Crystal; Space group; Case; experiment; Theory; Remark; Result
Hf2ZrTi2S10; P3m1; Cl dopant on a S site (ClS) (site 8 of 10), on 1 of 30 sublattice sites; -; LDA; doubtful: it includes the strain energy of another functional's geometry; substitution energy -0.57 eV
AuCu(110) surface; Pm-3m; film 6.5 angstroms in thickness; -; PBEsol; doubtful; E_vac − EF 5.06 eV
Ca5Zn4Ge; -; (110) film, about 10 Å thick (on the ordered crystal's own axes), with Li for the outermost Ca; -; PBEsol; -; "average nearest-neighbor distance ⟨dNN⟩ 2.777 angstrom; out-of-plane distance between the outermost atoms 7.342 angstrom; dNN between a substituted site and the rest of the film 2.647 angstrom"
Ta2Se; P4/nmm; -; -; r2SCAN+D3(BJ)+SOC; -; N(E) within ~0.2 eV of EF 0.574 states/eV per atom
La2FeCoO6; R-3; -; -; PET-OMat-S (machine-learned potential); -; bulk modulus B 157 GPa
FrGaS2; C2/c; -; -; r2SCAN; -; electron effective mass 0.29 m₀
Ca2Zn3Ga4Sn; P-4m2; neutral Ga-site vacancy (VGa) (site 2 of 3), 30-atom simulation cell, with respect to the elemental phases; -; PBEsol; -; energy of formation 1.35 eV
W3S2Te2Se2; Imm2; -; -; rev-vdW-DF2; -; atomic volume 21.9 A^3/atom
PtAg3; -; (010) slab, approx. thickness: 8 Å, orientation: {110} (parent cubic basis); -; BEEF-vdW; doubtful; N(E) within ~0.2 eV of EF 0.254 states/eV per atom
Cr2TiO4; Fddd; -; -; r2SCAN; -; maximum atom-resolved spin moment 3.093 μ_B
Mg5Pd4Sn; P4/mmm; -; -; PBEsol; without LO-TO splitting; highest Γ-point phonon frequency 309 cm⁻¹
In2BiSe4; Imma; Pb substituting for In (6-fold site), 1 in 8; -; PBEsol; -; substitution energy -0.13 eV
La5GaTe8; I-4; Ca substituting for La (site 2 of 2), 1 in 10; -; r2SCAN; -; "a 9.687 angstrom; unit-cell parameter c 9.781 angstrom; avg. dopant–NN distance (8 neighbors) 3.393 angstrom; change in average atomic volume -0.144 %"
Nb2Mo3; R-3m; (11-20) surface, 9.0 Å film; -; rMS-RPBEl; -; N(E) within ~0.2 eV of EF 0.751 states/eV per atom
gallium(II) oxide; -; (110) slab, slab thickness of about 9 Å; -; HSE06; doubtful: a missing or small moment may come from starting with too little spin, or none; calculated E_gap 0.00 eV
SrThBr6; -; S dopant on a Br site (SBr) (next to 2 Th) in a sheet, on 1 of 24 sublattice sites; -; HSE06; -; "calculated max. energy gap near EF 2.039 eV; calculated gap between the highest occupied and lowest unoccupied levels 1.624 eV; total spin magnetic moment of the cell 1 μ_B; maximum atom-resolved spin moment 0.717 μ_B"
AgNi5Se8; I-4m2; -; -; HISS; -; N(E) within ~0.4 eV of EF 0.452 states/eV per atom
TaNb2WSe8; Pmm2; -; -; r2SCAN+D3(BJ); -; "a 3.416 angstrom; b 12.94 angstrom; unit-cell parameter c 5.927 angstrom"
SrCaSn; -; (110) slab, ~11 Å thick, outermost Ca replaced by Mg; -; PBEsol; -; "average nearest-neighbor distance ⟨dNN⟩ 3.174 angstrom; out-of-plane distance between the outermost atoms 8.374 angstrom; dNN between a substituted site and the rest of the film 3.042 angstrom"
ThTlTe2Br(100) surface; P2_1/m; film 9.1 angstroms in thickness; -; PBEsol; -; IP 5.75 eV
antifluorite disodium selenide; -; S dopant on a Se site (SSe), on 1 of 8 sublattice sites; -; evGW0@r2SCAN; -; "calculated max. energy gap near EF 4.074 eV; calculated gap between the highest occupied and lowest unoccupied levels 4.074 eV"
NiAg2CuO4; P2/m; Pt substituting for Ni, 1 in 4; -; r2SCAN; doubtful: the cell isn't fully relaxed; substitution energy 0.80 eV
KZnB3O6; P-1; neutral O-site vacancy (VO) (site 6 of 6), supercell size: 44 atoms; -; HSE06; -; "calculated max. energy gap near EF 5.002 eV; calculated gap between the highest occupied and lowest unoccupied levels 5.002 eV"
TaNbMoS5Se; P1; -; -; HSE06+D3(BJ); -; atomic volume 17.8 A^3/atom
SrCa2Al; P4mm; -; -; r2SCAN+rVV10; -; atomic volume 36.4 A^3/atom
cubic niobium-three-tin; -; Pd dopant on a Nb site (PdNb), on 1 of 24 sublattice sites; -; PBEsol; -; N(E) within ~0.4 eV of EF 0.969 states/eV per atom
Nb2Mo3Si10; Fmmm; neutral Mo-on-Nb antisite, 45-atom cell, from the pure elements; -; HSE06; doubtful: it includes the strain energy of another functional's geometry; energy of formation -0.06 eV
AuSn2Sb(11-20) surface; R3m; film 6.2 angstroms in thickness; -; HSEsol; -; calculated E_gap 0.00 eV
AlF3; Pm-3m; Ge substituting for Al, 1 in 16; undoped AlF3 (R-3c): band gap = 11.0 eV (approximate value); HISS; -; "calculated max. energy gap near EF 5.811 eV; calculated gap between the highest occupied and lowest unoccupied levels 2.689 eV; total spin magnetic moment of the cell 1 μ_B; maximum atom-resolved spin moment 0.367 μ_B"
Ba2Pd6BAs; R-3m; C dopant on a B site (CB), on 1 of 4 sublattice sites; -; r2SCAN; -; "a 6.012 angstrom; unit-cell parameter c 18.65 angstrom; avg. dopant–NN distance (6 neighbors) 2.080 angstrom; change in average atomic volume -0.392 %"
chalcopyrite MgSiAs2; I-42d; Cd substituting for Mg, 1 in 10; -; HSE06; -; "a 5.919 angstrom; unit-cell parameter c 10.72 angstrom; avg. dopant–NN distance (4 neighbors) 2.658 angstrom; change in average atomic volume 0.209 %"
ScRhTe; F-43m; -; -; r2SCAN+rVV10; -; "calculated max. energy gap near EF 0.861 eV; calculated gap between the highest occupied and lowest unoccupied levels 0.861 eV"